YPd5Se in P4/mmm | AM05 | near-Fermi-level density of states (DOS, window half-width ≈ 0.2 eV) 0.478 states/eV per atom
YbNi2Ge2 in I4/mmm, +3% uniaxial strain along [001], other dimensions held | r2SCAN+rVV10 | near-Fermi-level density of states (DOS, window half-width ≈ 0.2 eV) 0.612 states/eV per atom | energy difference ΔE with respect to the unstrained lattice 7.280 meV per atom | uniaxial tensile stress (negative in compression) 4.757 GPa